Calculated properties

With transition-state theory on HSE06-D3(BJ)//r2SCAN+rVV10 with a CCSD(T) cluster correction, we obtain for the etch step (*O)3Si(NH2) + H2O(g) → (*O)2Si(NH2)(OH) + *OH (H2O breaking the Si-O back bond) on α-cristobalite SiO<sub>2</sub> cut along the (101) plane and hydroxylated to 4.9 Q³ Si–OH groups per nm² (periodic slab with a lateral area of 1.63 nm²) (remark: r2SCAN+rVV10 missed its lab check on barriers) a log₁₀ of the surface reaction rate constant k (s⁻¹) from the adsorbed state at 25 °C of -19.0, a log₁₀ of the surface reaction rate constant k (s⁻¹) from the adsorbed state at 250 °C of -5.6 and a log₁₀ of the surface reaction rate constant k (s⁻¹) from the adsorbed state at 600 °C of 1.6.
Calculations on the reaction O-H* + (O)2AlEt* → (O)3Al* + C2H6 (later ligand exchange; following O-H* + AlEt3 → O-AlEt2* + C2H6 and then O-H* + O-AlEt2* → (O)2AlEt* + C2H6; the grafted Al is bonded to two O and one OH of the surface) on hydroxylated α-Al2O3(0001), with 15.3 bridging OH per nm² (1.37 nm² cell) with transition-state theory on r2SCAN+rVV10 (remark: this method missed its lab check on barriers) yield a log10(k/s⁻¹) at 100 °C of 0.1, a log10(k/s⁻¹) at 200 °C of 2.8, a log10(k/s⁻¹) at 300 °C of 4.5 and a log10(k/s⁻¹) at 400 °C of 5.8.
With transition-state theory on rev-vdW-DF2//r2SCAN+rVV10, we obtain for the etch step (*Ge)(*GeH)(*Si)Si(OH) + HF(g) → (*Ge)(*Si)SiF(OH) + *GeH2 (HF breaking the Si-Ge dimer bond) on Si<sub>0.5</sub>Ge<sub>0.5</sub>(100) surface with OH on the Si atom and H on the Ge atom of every dimer, on alternating sides of the dimer row (scission of the 2.46 Å bond at the Si center initially coordinated by one O (1.66 Å), one Si (2.36 Å) and two Ge (2.40, 2.46 Å), 1.22 nm² cell) (remark: r2SCAN+rVV10 missed its lab check on barriers; one random arrangement of the alloy) a log₁₀ of the surface reaction rate constant k (s⁻¹) from the adsorbed state at 25 °C of -12.1, a log₁₀ of the surface reaction rate constant k (s⁻¹) from the adsorbed state at 250 °C of -1.4 and a log₁₀ of the surface reaction rate constant k (s⁻¹) from the adsorbed state at 600 °C of 4.3.
Calculations on the reaction N-H* + N-Al(NH2)2* → (N)2Al(NH2)* + NH3 (condensation; following N-H* + AlMe3 → N-AlMe2* + CH4 and then N-AlMe2* + NH3 → N-AlMe(NH2)* + CH4 and then N-AlMe(NH2)* + NH3 → N-Al(NH2)2* + CH4; the grafted Al is bonded to one N and two NH2 of the surface) on β-Si3N4(0001) with 6.0 NH2 and 6.0 NH per nm² (1.50 nm² cell) with transition-state theory on RPBE//r2SCAN+rVV10 (remark: not checked against measurements) yield a log10 of the barrier-crossing rate constant (k in s⁻¹) at 100 °C of 5.3, a log10 of the barrier-crossing rate constant (k in s⁻¹) at 200 °C of 6.9, a log10 of the barrier-crossing rate constant (k in s⁻¹) at 300 °C of 8.0 and a log10 of the barrier-crossing rate constant (k in s⁻¹) at 400 °C of 8.7.